First-principles data

- NbMn4P2 in P4_2/mnm: PBEsol D(E) averaged from about 0.4 eV below to about 0.4 eV above E_F 0.956 states/eV per atom
- Sn7C in P-4m2: PET-OMat-S (machine-learned potential) V/N 31 Å³/atom
- Hf8Si in I4/mmm, Zr at the Hf position (next to 10 Hf and 2 Si), 1 in 24: r2SCAN+SOC D(E) averaged from about 0.4 eV below to about 0.4 eV above E_F 0.952 states/eV per atom
- BeAg2GeSe4 in I-4, P at the Se position, 1 in 16: r2SCAN (remark: doubtful: a missing or small moment may come from starting with too little spin, or none) substitutional energy 1.4 eV
- Ca2AgZn3Sn4 in P-4m2, neutral Sn vacancy (site 1 of 3), 30-atom cell, from the pure elements: r2SCAN (remark: doubtful: a label or description may not fit the structure that was computed) defect formation energy 0.4 eV
- Pt2NiCu2Al7 in Cm: HSE06 D(E) averaged from about 0.4 eV below to about 0.4 eV above E_F 0.335 states/eV per atom
- (100) BaTiNiAs2 surface in I-4m2, 12.0 Å film: MS1 maximum site-projected spin moment 0.725 μB
- (110) Sc5Pd4Zn surface in P4/mmm, 9.2 Å film: BEEF-vdW (remark: doubtful: it includes the strain energy of another functional's geometry) surface energy 1.2 J m-2
- Ru2CoCu2Al5 in P4mm, neutral Al-on-Ru antisite defect (next to 8 Al, 1 Co and 5 Ru), 40-atom cell: WC D(E) averaged from about 0.4 eV below to about 0.4 eV above E_F 0.299 states/eV per atom, spin polarisation in the vicinity of the Fermi level 0.91 %, total spin moment per cell 1.661 μB, maximum site-projected spin moment 0.506 μB
- Ni3Bi2Te2, (001) surface slab, about 12 Å thick (on the ordered crystal's own axes): PBEsol E_vac − E_F 4.3 eV
- Ga6P3AsSb2 in P3m1: revM11 calculated maximum gap around the Fermi energy 4.707 eV, calculated energy gap between occupied and unoccupied states 4.707 eV
- Y2Co3Ge in R-3m: r2SCAN D(E) averaged from about 0.4 eV below to about 0.4 eV above E_F 1.042 states/eV per atom
- Mg2HfO4 in C2/m, (100) surface, 5.3 Å film: HISS+SOC calculated minimum direct band gap 6.580 eV
- (100) Na2SrCoO4 surface in I-4, 11.4 Å film: r2SCAN ionisation energy 5.1 eV
- Mg2CoZn3 in R-3m, neutral Mg vacancy, 24-atom cell: PBEsol D(E) averaged from about 0.4 eV below to about 0.4 eV above E_F 0.491 states/eV per atom
- YMnFeSi2 in I-4m2: HSE06 D(E) averaged from about 0.2 eV below to about 0.2 eV above E_F 0.394 states/eV per atom, spin polarisation in the vicinity of the Fermi level 3.86 %, maximum site-projected spin moment 3.305 μB
- (11-20) MgCuAs surface in P3m1, 8.2 Å film: r2SCAN average nearest-neighbor distance ⟨d_NN⟩ 2.472 Å, extent of the slab's atomic coordinates along the surface normal 6.705 Å, minimum nearest-neighbour distance 2.351 Å
- Au4In2SnSb in I4/mmm, Ga at the Sn position, 1 in 4: HSE12 (remark: doubtful) D(E) averaged from about 0.4 eV below to about 0.4 eV above E_F 0.308 states/eV per atom
- (110) Y3Au2Zn surface in P4/mmm, 10.1 Å film: HSEsol (remark: doubtful: it includes the strain energy of another functional's geometry) surface energy 1.2 J m-2
- (100) K2CdGeO4 surface in I-4, 11.8 Å film: r2SCAN ionisation energy 5.8 eV
- RbInAs in C2/m, Pb substituting for In, 1 in 12: r2SCAN (remark: doubtful) substitutional energy 0.9 eV
- (010) TiRh6Al5 surface in Cmmm, 6.3 Å film: r2SCAN (remark: doubtful) D(E) averaged from about 0.2 eV below to about 0.2 eV above E_F 0.662 states/eV per atom
- Ti3InN in R-3m: PBEsol+DMFT largest paramagnetic-state d-shell local moment at long times 0.277 μB, largest unscreened (instantaneous) d-shell local moment 1.615 μB
- V4AuC2S in P-6m2: r2SCAN-L calculated bandgap 0.0 eV